First-principles data

r2SCAN gives trigonal SrAl2Ge2 in No. 164 an ε2 at 3 eV excluding the intraband (Drude) term of 26 and an ε2 at 5 eV excluding the intraband (Drude) term of 14.